Simulation summary

Hafnium-site titanium neighboring hydrogen at an interstitial site in HfO₂ in Pca2₁ (charge -3, C1 symmetry, local vibrational mode: the highest of 3) was studied in DFT (r2SCAN), where its Δω_harm (H→D at the defect) equals -446.3 cm⁻¹ and its harmonic isotopic frequency ratio ω_H/ωD (D substituted for the H atom of the defect) equals 1.400. Silicon-site boron neighboring oxygen at an interstitial site in 4H-SiC (4H polytype, charge -1, Cs symmetry, local vibrational mode: the highest of 5, shared by the defect's O and B) was studied in DFT (r2SCAN), where its isotopic shift Δν in the harmonic approximation (¹⁰B relative to ¹¹B at the B atom of the defect) equals 10.6 cm⁻¹, its isotopic shift in harmonic frequency when the defect's ¹⁶O is replaced by ¹⁸O equals -39.1 cm⁻¹ and its ¹²C→¹³C isotope shift of the harmonic frequency for one C atom 1.42 Å from the defect's O equals -10.8 cm⁻¹. Within DFT (r2SCAN), scandium-site aluminum neighboring oxygen-site nitrogen in cubic Sc₂O₃ in Ia3̄ (charge +4, C1 symmetry, local vibrational mode: the 4th highest of 6 found about its light atoms, mainly a stretch of O-Al) (remark: its lab check passed, but had no case like this) is found to have a harmonic wavenumber shift Δν for ¹⁸O-for-¹⁶O substitution at one oxygen atom 1.74 Å from the defect's aluminum of -26.8 cm⁻¹. Within DFT (r2SCAN), C on S's site next to a vacancy of S in 2H-WS2 in P63/mmc (2H polytype, at the measured lattice, charge -1, Cs but nearly C3v symmetry, local vibrational mode: the 2nd highest of 3, mainly a stretch of W-C) is found to have a harmonic vibrational frequency shift on substituting ¹³C for the defect's ¹²C of -29.2 cm⁻¹. Within DFT (r2SCAN), lanthanum-site hafnium neighboring oxygen-site nitrogen in hexagonal La₂O₃ (charge +3, at a 4-fold site of O, C1 symmetry, local vibrational mode: the only one found about its light atoms, mainly a stretch of O-N) (remark: its lab check passed, but had no case like this) is found to have a harmonic ¹⁴N → ¹⁵N isotope shift for the defect N atom of -19.4 cm⁻¹ and a harmonic wavenumber shift Δν for ¹⁸O-for-¹⁶O substitution at one oxygen atom 1.37 Å from the defect's nitrogen of -27.3 cm⁻¹. Within DFT (r2SCAN), silicon-site antimony neighboring fluorine at an interstitial site in zinc blende Si₀.₅Ge₀.₅ (an ordered alloy, charge 0, Cs symmetry, local vibrational mode: the 2nd highest of 5 found about its light atoms, mostly of atoms other than the defect's F) (remark: the defect has a further local mode, which wasn't calculated) is found to have a Δω_harm (²⁸Si→³⁰Si, one Si at 1.84 Å from defect F) of -4.1 cm⁻¹. Within DFT (r2SCAN), aluminum-site hafnium neighboring an oxygen self-interstitial in α-Al₂O₃ in R3̄c (charge -1, C1 symmetry, local vibrational mode: the highest of 3) (remark: its lab check passed, but had no case like this) is found to have an isotopic shift in harmonic frequency when the defect's ¹⁶O is replaced by ¹⁸O of -17.1 cm⁻¹. Oxygen-site carbon neighboring oxygen-site nitrogen in monoclinic ZrO₂ (charge +1, at a 3-fold site of O, C1 symmetry, local vibrational mode: the only one, mainly a stretch of N-C) was studied in DFT (r2SCAN) (remark: its lab check passed, but had no case like this), where its harmonic ¹⁴N → ¹⁵N isotope shift for the defect N atom equals -21.7 cm⁻¹ and its harmonic vibrational frequency shift on substituting ¹³C for the defect's ¹²C equals -33.1 cm⁻¹. Zinc-site magnesium neighboring lithium at an interstitial site in wurtzite ZnO (charge +1, Cs symmetry, local vibrational mode: the 3rd highest of 5, in a phonon gap) was studied in DFT (r2SCAN) (remark: its lab check passed, but had no case like this), where its harmonic wavenumber shift Δν̃ of the ²⁶Mg-labelled defect relative to the ²⁴Mg defect equals -5.0 cm⁻¹. Interstitial C next to interstitial C in C in Fd-3m (charge 0, C1 symmetry, local vibrational mode: the 4th highest of 5 found about its light atoms, mainly a stretch of C-C) was studied in DFT (r2SCAN) (remark: the defect has a further local mode, which wasn't calculated), where its change in harmonic wavenumber when both of the defect's carbon-12 atoms are replaced by carbon-13 equals -31.2 cm⁻¹ and its harmonic frequency shift on substituting ¹³C for ¹²C at a neighbouring site 1.38 Å from the defect C atom equals -29.3 cm⁻¹. Germanium-site boron in α-quartz GeO₂ (charge -1, C2 symmetry, local vibrational mode: the 2nd highest of 4, in a phonon gap) was studied in DFT (r2SCAN) (remark: its lab check passed, but had no case like this), where its isotopic shift Δν in the harmonic approximation (¹⁰B relative to ¹¹B at the B atom of the defect) equals 14.2 cm⁻¹. Yttrium-site silicon neighboring hydrogen at an interstitial site in C-type Y₂O₃ (charge +2, C1 symmetry, local vibrational mode: the 3rd highest of 7, a bend or wag of H across its bond to O) was studied in DFT (r2SCAN), where its Δω_harm (H→D at the defect) equals -241.4 cm⁻¹, its harmonic isotopic frequency ratio ω_H/ωD (D substituted for the H atom of the defect) equals 1.362 and its harmonic wavenumber shift Δν for ¹⁸O-for-¹⁶O substitution at one oxygen atom 0.99 Å from the defect's hydrogen equals -1.9 cm⁻¹. In on Ga's site next to Si on Ga's site in β-Ga2O3 in C2/m (charge +1, at a 6-fold site of Ga and a 4-fold site of Ga, C1 symmetry, local vibrational mode: the 3rd highest of 4, mainly a stretch of O-Si) was studied in DFT (r2SCAN) (remark: its lab check passed, but had no case like this), where its Δω_harm (²⁸Si→³⁰Si at defect Si) equals -8.8 cm⁻¹ and its harmonic wavenumber shift Δν for ¹⁸O-for-¹⁶O substitution at one oxygen atom 1.65 Å from the defect's silicon equals -11.0 cm⁻¹. Within DFT (r2SCAN), Hf on In's site next to interstitial O in bixbyite In2O3 in Ia-3 (charge -1, C1 symmetry, local vibrational mode: the 5th highest of 5, mostly of atoms other than the defect's O) (remark: its lab check passed, but had no case like this; may lie within the host's longitudinal optical band) is found to have an isotopic shift in harmonic frequency when the defect's ¹⁶O is replaced by ¹⁸O of -1.9 cm⁻¹. Within DFT (r2SCAN), gallium-site boron neighboring gallium-site iron in wurtzite GaN in P6₃mc (charge 0, C1 symmetry, local vibrational mode: the 2nd highest of 7) (remark: may lie within the host's longitudinal optical band) is found to have an isotopic shift Δν in the harmonic approximation (¹⁰B relative to ¹¹B at the B atom of the defect) of 14.2 cm⁻¹. Phosphorus-site oxygen neighboring indium-site silicon in zinc blende InP in F4̄3m (charge 0, Cs symmetry, local vibrational mode: the 4th highest of 8) was studied in DFT (r2SCAN) (remark: may lie within the host's longitudinal optical band), where its isotopic shift in harmonic frequency when the defect's ¹⁶O is replaced by ¹⁸O equals -2.2 cm⁻¹ and its Δω_harm (²⁸Si→³⁰Si at defect Si) equals -3.4 cm⁻¹.